Computed values

formula & case & theory & remark & result \\
\hline
InP (F-43m) at a substitutional Hg doping level of 3.1×10²⁰ cm⁻³ (In-site dopant fraction x = 1.56%) & periodic neutral dopants, pristine r2SCAN+rVV10 cell & DFT-r2SCAN & not checked against measurements & direction-averaged linear strain of the lattice at zero stress -0.014 %; linear lattice dilation per unit dopant density -0.45 Å3; calculated change in E$_g$ due only to the lattice strain from the dopants 0.002 eV \\
rutile (TiO$_2$) & ($\mathrm{Ga_{Ti}}$–$\mathrm{H_{i}}$) defect complex, charge 0, C1 symmetry, local vibrational mode: the 2nd highest of 2, a bend or wag of H across its bond to O & DFT-r2SCAN & the perfect host has unstable modes in r2SCAN & wave number within the harmonic approximation 1066 cm-1; harmonic frequency ω with an O atom 0.98 Å away from the defect's H labeled as ¹⁸O instead of ¹⁶O 1064 cm-1 \\